First-principles data

- Ir3Cu (space group P4/mmm), neutral Cu vacancy, 32-atom cell: LDA DOS near EF (about ±0.4 eV) 0.847 states/eV per atom
- Sr₂P (space group Fd-3m, #227): MS-PBEl DOS near EF (about ±0.4 eV) 0.405 states/eV per atom
- Ru₅Si₃ (space group P6₃/mcm, #193), neutral vacant Si site, 32 atoms/cell: HSE06 DOS near EF (about ±0.4 eV) 0.472 states/eV per atom
- ordered Zr₀.₅Ti₀.₅Se₂ (space group P2/m, #10), Ta at the Ti position, 1-in-4 replacement: rVV10 DOS near EF (about ±0.4 eV) 0.387 states/eV per atom
- B2 PdMn (space group Pm-3m, #221), Cd at the Mn position, 1-in-16 replacement: PBEsol DOS near EF (about ±0.4 eV) 0.611 states/eV per atom, spin polarization P close to the Fermi level -4.03 %, net spin magnetization integrated over the cell 4.311 μB, maximum spin magnetic moment on a single atom 3.882 μB
- ZnLa₂O₂ (space group I4/mmm, #139), S at the O position, 1-in-10 replacement: HSE06 DOS near EF (about ±0.4 eV) 0.353 states/eV per atom
- AlPd₁₄Hf (space group P4/mmm, #123), neutral vacant Pd site (site 2 of 5), 32 atoms/cell: r2SCAN+SOC DOS near EF (about ±0.4 eV) 0.924 states/eV per atom
- Ru7Rh5 (space group P-6m2): PBEsol DOS near EF (about ±0.4 eV) 1.027 states/eV per atom
- Cu₂CaGe (space group P6₃/mmc, #194), neutral interstitial Cu, 32 atoms/cell: LDA DOS near EF (about ±0.4 eV) 0.329 states/eV per atom
- AgPd₁₂Y₃ (space group P4/mmm, #123), neutral vacant Y site (site 2 of 2), 32 atoms/cell: PBEsol DOS near EF (about ±0.4 eV) 0.811 states/eV per atom
- NbTi₂Si₆ (space group C222, #21), neutral Nb antisite on the Si site (10-fold site), 36 atoms/cell: HSE06 DOS near EF (about ±0.4 eV) 0.281 states/eV per atom
- Ti₂CoSi₂ (space group P4/mbm, #127), neutral vacant Si site, 30 atoms/cell: PBEsol DOS near EF (about ±0.4 eV) 0.661 states/eV per atom